First-principles data

optB86b-vdW predicts that Pt2Hg in P-3m1 has a cell volume per atom of 16.9 A^3/atom.
G₀W₀@r2SCAN gives Fe3Ni in Fm-3m (start: r²SCAN) a hot-electron lifetime at 2 eV (G0W0) of 3.6 fs, an electron IMFP at 2 eV (G0W0) of 0.9 nm, a quasihole lifetime at 2 eV from one-shot GW of 8.8 fs, a G0W0 hole inelastic mean free path at 2 eV of 1.6 nm, an electron IMFP at 5 eV (G0W0) of 1.0 nm and a single-shot GW IMFP of majority-spin electrons divided by that of minority-spin electrons at 2 eV of 45.5.
DFT-r2SCAN gives Cu12MgAl3S16 in I-43m a width of the transparency window above the lowest plasmon of 0.00 eV, a width of the energy window where the principal components of Re ε differ in sign of 0.00 eV, a C* of 40, a CIE 1976 lightness (L*) of 40, an a* (CIE 1976 L*a*b*) of 32 and a b* value of 24.
r2SCAN+rVV10 gives BiMg2InTe2 in P3m1 a calculated bandgap energy of 0.34 eV.
Boltzmann equation in PET-MAD, on a structure that the potential relaxed and DFT didn't predicts that CuPd3O4 in Cmmm (temperature: 300) has a Tr(κL)/3 at 300 K (BTE, ML interatomic potential) of 45.15 W m⁻¹ K⁻¹, a maximum directional lattice thermal conductivity κ_lat at T = 300 K (BTE with MLIP force constants) of 54.12 W m⁻¹ K⁻¹, a smallest principal value of the MLIP-based BTE lattice thermal conductivity tensor at 300 K of 36.18 W m⁻¹ K⁻¹, a ratio of κL along the most conductive direction to that along the least conductive at 300 K (Boltzmann transport, ML interatomic potential) of 1.50, an average isotopically pure lattice thermal conductivity at 300 K (BTE, machine-learning potential) of 48.65 W m⁻¹ K⁻¹ and an average phonon linewidth-to-frequency ratio at 300 K from the Boltzmann transport equation with a machine-learned interatomic potential of 0.60 %.
a photodiode's simulation (drift-diffusion, with G0W0's gap and AMSET on r2SCAN's bands) predicts that LiGaO2 in P41212 (wavelength: 193, thickness: 1200, diameter: 40, bias: 3, gap: G0W0, bands: semilocal) has a photodetector bandwidth of 19.88 GHz, a quantum efficiency at a wavelength of 193 nm of 100 %, a bandwidth × quantum efficiency of 19.87 GHz and a photodiode saturation current density of 2456.3 A/cm².
DFT-r2SCAN predicts that Cu11Zn4GeSe16 in R3m has a formation energy of -0.37 eV per atom.
r2SCAN+rVV10 gives CuIn3P2Te2 in P-4m2 a cell volume per atom of 27.6 A^3/atom.
DFT-r2SCAN gives Be3WN4 in P-43m a cell volume per atom of 8.9 A^3/atom.
DFT-r2SCAN predicts that MgSn3Sb3As in Pm-3m has a ρ of 6.31 g/cm³, a decomposition energy ΔEd (compound minus competing phases) of 176 meV/atom, an atomization energy per atom of 2.76 eV per atom and a density of states at the Fermi level of 0.53 per eV per atom.
DFT-r2SCAN gives Ag3Hg2AsI4 in I-4m2 a formation energy of -0.24 eV per atom.
DFT-r2SCAN gives AlSiB3N3Te in P-3 a cell volume per atom of 16.8 A^3/atom.
DD-r2SCANH with spin-orbit coupling gives ZnCoAlO4 in Imma a calculated bandgap energy of 5.04 eV.
DFT-r2SCAN gives FeCoNi2 in P4/mmm a formation energy of -0.10 eV per atom.
r2SCANh gives GaGe2Si2As in P212121 a magnetic moment of 0.00 μ_B/atom.
Meep, on r2SCAN with the gap of HSE06 gives half-Heusler ZrPdSn a WGP extinction ratio at 365 nm of 40.5 dB and a wire-grid transmittance T at λ = 365 nm of 63 %.
DFT-r2SCAN predicts that Ti2NbC2 in C2/c has a formation energy of -0.78 eV per atom.
Measurements on Ti2O3 (R-3c) find a band gap of 0.1 eV. r2SCAN+U predicts that Ti2O3 in Fddd has a calculated bandgap energy of 0.46 eV.
r2SCAN+rVV10 gives TlTbSe2 in R-3m a bulk modulus of 46 GPa.
r2SCAN+rVV10 predicts that Hf2BBi in P63/mmc has a cell volume per atom of 19.0 A^3/atom.
r2SCAN+rVV10 predicts that OsRh3In4 in Im-3m has a cell volume per atom of 16.3 A^3/atom.
DFT-r2SCAN predicts that Rb2Pt2Ge in Immm has a shear modulus of elasticity of 23 GPa and a Young's modulus of elasticity of 58 GPa.
DFT-r2SCAN gives the (210) surface of Fe7Ga4Al20 in Pm-3 (no spin) (remark: may be polar) a surface energy σ of 1.66 J/m2.
DFT-r2SCAN predicts that TiTaO4 in Pmn21 (remark: the magnetic order is undecided) has a largest local moment of 0.46 μ_B, a spontaneous magnetization of 0.17 T, an unsigned degree of spin polarisation at EF of 76 % and an energy by which FM order is favored over the best competing order of 3 meV per magnetic atom.
DFT-r2SCAN predicts that LuB3C in P4/mbm has a calculated bandgap energy of 0.00 eV.
DFT-r2SCAN gives BeHg6 in R-3 a formation energy of 0.14 eV per atom.
DFT-r2SCAN predicts that Hf7Ni3 in P63mc has a bulk modulus of 123 GPa.
DFT-HSE06 gives BaSrInSbO6 in R3 a cell volume per atom of 13.8 A^3/atom.
DFT-HSE06 predicts that Ba3SnS in R3c has a calculated bandgap energy of 1.04 eV.
DFT-r2SCAN gives Gd2CF2 in P-3m1 a shear modulus of elasticity of 68 GPa and a Young's modulus of elasticity of 170 GPa.
DFT-r2SCAN predicts that Nb3S4 in P63/m has an rms Fermi velocity of 2.04 10⁵ m/s.
DFT-r2SCAN predicts that GdYH2O2 in P-4m2 has a shear modulus of elasticity of 77 GPa and a Young's modulus of elasticity of 193 GPa.